Task: estimate the PBEsol result for Cs2PbF2Cl2 (I4/mmm).
Answer: elastic Debye temperature θD 163.8 K

Task: estimate the PBEsol result for Ba2Ag5LaSe5S (Cm).
Answer: elastic Debye temperature θD 204.2 K and hole conductivity effective mass (directional harmonic mean) 0.559 mₑ